Ti$_2$InN (space group R3m)
functional: AM05
density of states N(E) averaged over approximately E$_F$ ± 0.2 eV: 0.563 states/eV per atom
average band velocity magnitude at E$_F$: 2.701 10⁵ m/s